Simulation summary

AgInSe₂ in #160 by r²SCAN+rVV10 → ρλ figure of merit along the worst transport axis 344 ×10⁻¹⁶ Ω m²
NbIrCuGa in F-43m by HSE06 → computed min. direct gap 1.60 eV, computed band gap in the presence of spin-orbit coupling 0.76 eV, computed min. direct gap (incl. SOC) 1.45 eV
TlUSe3 in C2/m by r²SCAN+rVV10 → ΔE_hull 121 meV/atom, cohesive energy 4.28 eV atom⁻¹, density ρ 7.27 g/cm^3, formation energy with SOC -0.974 eV atom⁻¹
GaPt₃Ti in #15 by r2SCAN → Ti 3d projected DOS at the Fermi level (states/eV per Ti atom) 0.76, Pt 5d projected DOS at the Fermi level (states/eV per Pt atom) 0.22, Ga 4s projected DOS at the Fermi level (states/eV per Ga atom) 0.026, Ga 4p projected DOS at the Fermi level (states/eV per Ga atom) 0.23